According to PBE0-D3(BJ)//ωB97X-D3(BJ), gaseous MoCl5(NHtBu) (name: (tert-butylamido)pentachloromolybdenum) (remark: not checked against measurements; the neutral has a lower form; the ion is at best metastable) has an adiabatic IE with rearrangement upon ionization of 8.04 eV.